{"compound": "N-decorated O vacancy near the interface of amorphous HfO2 on amorphous InGa3Zn2O8", "system": "1.4 Å into the a-InGa3Zn2O8 from interface 1", "method": "TASK", "remark": "one site in one model; a metastable level in HSE06; the glass itself may hold the carrier; includes a wider rearrangement of the stack; the same calculation in HSE06 missed its lab check", "(+1/0) charge transition level above the a-InGa3Zn2O8 VBM [eV]": 2.18}
{"compound": "C on O's site with added H near the interface of amorphous Al2O3 on amorphous InGa3Zn2O8", "system": "1.0 Å into the amorphous InGa3Zn2O8 from interface 1", "method": "HISS", "remark": "one site in one model; one charge is only metastable; the passivant doesn't stay bonded at the defect; includes a wider rearrangement of the stack; an unsure charge correction; its depth differs with its charge; the same calculation in HSE06 missed its lab check", "(+7/+6) charge transition level above the a-InGa3Zn2O8 VBM [eV]": 5.28}